Computed values

* SiH2Cl2 on Co/Si-terminated CoSi2(110): optB88-vdW//rev-vdW-DF2 (remark: the same calculation in rev-vdW-DF2 missed its lab check; some starts fell apart, so it may be short-lived) chemisorption or physisorption energy (negative if bound) -0.50 eV, formation energy referenced to gas-phase HCl, SiH4 and H2 -2.15 eV
* BuNH2 adsorbed on amorphous SiO2 with 4.1 Si-CH3 per nm², coverage 0.69 per nm², intact: r2SCAN+rVV10 (remark: not checked against measurements; one small patch, and a learned potential made the glass) E_slab+ads − E_slab − E_ads,free -0.61 eV
* SiH3Cl on fluorinated α-Al2O3(0001) with 15.3 bridging F/nm², coverage 0.73 per nm², intact: HSE06-D3//r2SCAN+rVV10 (remark: not checked against measurements) E_slab+ads − E_slab − E_ads,free -0.31 eV
* H2 on I-precovered Rh(111) (6.0 I/nm²), 1.01 nm² cell: RPBE//rev-vdW-DF2 (remark: the same calculation in rev-vdW-DF2 missed its lab check on clean surfaces) chemisorption or physisorption energy (negative if bound) 0.06 eV
* PhSH adsorbed on amorphous Si3N4 with 4.3 NH2 and 4.3 NH per nm², coverage 0.86 per nm², intact: RPBE-D3//r2SCAN+rVV10 (remark: not checked against measurements; one small patch, and a learned potential made the glass; the surface is metastable, as it has a lower form) E_slab+ads − E_slab − E_ads,free -0.84 eV
* adsorbed cyclo-CH2CH2CH2CH2CH2CH2CHCH on the (111) surface of copper: optB88-vdW//rev-vdW-DF2 (remark: the same calculation in rev-vdW-DF2 missed its lab check) chemisorption or physisorption energy (negative if bound) -0.90 eV, formation energy w.r.t. CH4(g) + H2(g) 5.92 eV
* EtCpH/Mo(110), EtCpH: 1-ethylcyclopentadiene: r2SCAN+rVV10//rev-vdW-DF2 (remark: the same calculation in rev-vdW-DF2 missed its lab check) chemisorption or physisorption energy (negative if bound) -2.89 eV, formation energy w.r.t. CH4(g) + H2(g) 5.13 eV
* acetylacetone (enol) adsorbed on Si0.5Ge0.5(100)-(2×1), with one H on each dimer atom, coverage 0.82 per nm², intact: RPA@PBEsol//r2SCAN+rVV10 (remark: not checked against measurements; one random arrangement of the alloy; at best metastable, as a reacted form is lower in r2SCAN+rVV10) E_slab+ads − E_slab − E_ads,free -0.36 eV
* atomic H adsorbed on fluorinated monoclinic ZrO2(-111), with 18.0 F per nm², coverage 0.75 per nm²: ωB97M-V//r2SCAN+rVV10 (remark: not checked against measurements; the surface is metastable, as it has a lower form; a bond of the surface opens) E_slab+ads − E_slab − E_ads,free -0.91 eV, adsorption energy referenced to half a gas-phase H2 molecule 1.44 eV
* F2 on the hydroxylated (-111) facet of monoclinic-phase HfO2 bearing both terminal (2.3 nm⁻²) and bridging (2.3 nm⁻²) OH, coverage 0.76 per nm², intact: RPBE-D3//r2SCAN+rVV10 (remark: not checked against measurements; at best metastable, as a reacted form is lower in r2SCAN+rVV10) E_slab+ads − E_slab − E_ads,free -0.15 eV
* atomic Cl adsorbed on fluorinated anatase TiO2(101), with 5.2 terminal F and 5.2 bridging F per nm², coverage 0.86 per nm²: rev-vdW-DF2//r2SCAN+rVV10 (remark: not checked against measurements) E_slab+ads − E_slab − E_ads,free -0.15 eV, adsorption energy referenced to half a gas-phase Cl2 molecule 1.27 eV
* SiH3 adsorption complex on clean Ru(0001), coverage 0.99 per nm², intact: r2SCAN+rVV10 (remark: this method missed its lab check; at best metastable, as a reacted form is lower in r2SCAN+rVV10) E_slab+ads − E_slab − E_ads,free -3.75 eV
* SiH3(NiPr2)/NiSi(010), clean surface, Pnma setting (b shortest), coverage 0.89 per nm², intact: r2SCAN+rVV10 (remark: not checked against measurements; the thin slab distorts; the surface is metastable, as it has a lower form) E_slab+ads − E_slab − E_ads,free -1.79 eV
* GeH4 adsorbed on bare Si(100), with buckled dimers (p(2×2)), coverage 0.85 per nm², intact: rev-vdW-DF2//r2SCAN+rVV10 (remark: the same calculation in r2SCAN+rVV10 missed its lab check; at best metastable, as a reacted form is lower in r2SCAN+rVV10) E_slab+ads − E_slab − E_ads,free -0.43 eV
* CH3 adsorbate on a clean RuAl(110) substrate, coverage 1.00 per nm², intact: RPBE (remark: the same calculation in r2SCAN+rVV10 missed its lab check) E_slab+ads − E_slab − E_ads,free -1.60 eV
* SiCl3N(CH3)2 on the Ru/Si-terminated CsCl-type RuSi(110) surface: rev-vdW-DF2 (remark: this method missed its lab check) chemisorption or physisorption energy (negative if bound) -0.73 eV, E_form relative to CH4, NH3, SiH4, HCl and H2 gases -1.82 eV
* GaCl3/β-Ga2O3(010) adsorption system, bare surface, coverage 0.73 per nm², intact: HSE06-D3//r2SCAN+rVV10 (remark: not checked against measurements; counts from the monomer, though the vapour can be largely dimers; the surface is metastable, as it has a lower form; at best metastable, as a reacted form is lower in r2SCAN+rVV10) E_slab+ads − E_slab − E_ads,free -2.89 eV
* HfCl4 adsorption on clean Ia-3 In2O3(111), coverage 0.56 per nm², intact: rev-vdW-DF2//r2SCAN+rVV10 (remark: not checked against measurements; partly dissociated, with a bond stretched by over 18%; at best metastable, as a reacted form is lower in r2SCAN+rVV10) E_slab+ads − E_slab − E_ads,free -2.38 eV
* GaMe3 adsorbed on GaN(0001), with NH2 on three in four of the top Ga atoms and NH3 on the rest, coverage 0.95 per nm², intact: RPBE-D3//r2SCAN+rVV10 (remark: not checked against measurements; the slab has an unscreened polarization field) E_slab+ads − E_slab − E_ads,free -0.68 eV
* HfBr4 adsorption on diamond(100)-(2 × 1) with both dimer atoms each bearing one H, coverage 0.99 per nm², intact: RPBE-D3//r2SCAN+rVV10 (remark: not checked against measurements) E_slab+ads − E_slab − E_ads,free -0.45 eV
* HBr on the Si-terminated C49-TiSi2(021) surface (a < c < b): optB88-vdW//rev-vdW-DF2 (remark: the same calculation in rev-vdW-DF2 missed its lab check; some starts fell apart, so it may be short-lived) chemisorption or physisorption energy (negative if bound) -0.30 eV
* Al(CH3)2Cl adsorbed on Al-terminated θ-CuAl2(001): optB88-vdW//rev-vdW-DF2 (remark: the same calculation in rev-vdW-DF2 missed its lab check) chemisorption or physisorption energy (negative if bound) -1.39 eV, E_f (vs. Al(s), CH4(g), HCl(g), H2(g)) -1.46 eV
* atomic H adsorbed on W(110), with half a layer of O in threefold hollows (2×1), coverage 0.88 per nm²: RPBE (remark: not checked against measurements) E_slab+ads − E_slab − E_ads,free -2.63 eV, adsorption energy referenced to half a gas-phase H2 molecule -0.34 eV
* CH3CH2CH2CH3 adsorbed on Co(0001): rev-vdW-DF2 (remark: this method missed its lab check) chemisorption or physisorption energy (negative if bound) -0.44 eV, formation energy w.r.t. CH4(g) + H2(g) 1.51 eV